First-principles data

At the PBEsol+DMFT level, the (0001) surface of nickel monoselenide (P6$_3$/m) (5.6 Å slab) shows a largest lasting moment of a d shell in the paramagnet of 0.193 μB, a largest instantaneous moment of a d shell of 1.085 μB and a mass enhancement of the quasiparticles of 1.425.
At the SevenNet-l3i5 (machine-learned potential) level, neutral interstitial Cu in K$_2$CuP (Cmcm) (32-atom supercell, elemental reference states) shows a formation energy of 1.54 eV.
According to PBEsol, V4Co2Ni3 (Fmm2) has a formation energy of -0.14 eV per atom.
According to rVV10, Mn$_2$Fe$_3$Ge$_3$ (R$\bar{3}$m) (remark: doubtful) has a volume of 12.0 Å³ per atom.
According to WC, the (0001) surface of Ti3W4 (R-3m) (12.7 Å film) has a work function of 4.16 eV.
According to MACE-MPA-0 (machine-learned potential), SrBiAs (Cmcm) has a bulk modulus of 34 GPa.
According to SevenNet-0 (machine-learned potential), Zn on the Cu site in Hf$_3$Cu (P4/mmm) (substitution level 1/8) has a substitution energy of 0.10 eV.
According to PBEsol, I on the Te site in Mg$_2$Cd$_2$S$_3$Te (R3m) (substitution level 1/4) (remark: doubtful) has a substitution energy of 0.28 eV.
According to PBEsol, a neutral Ga-on-Sb antisite defect (site 2 of 6) in InGa$_7$Sb$_8$ (Pmm2) (32-atom supercell, elemental reference states) has a formation energy of 0.95 eV.
According to PET-MAD-S 1.6 (machine-learned potential), the (110) surface of W$_3$GeSi$_5$ (I4mm) (4.6 Å slab) has a surface energy of 2.17 J/m².
According to r2SCAN, Cd$_3$ZnS$_3$Te (R3m) has an electron effective mass of 0.15 electron masses.
At the PBEsol level, Y6Co3Pd2AuC3 (C2/m) shows a formation energy of -0.59 eV per atom.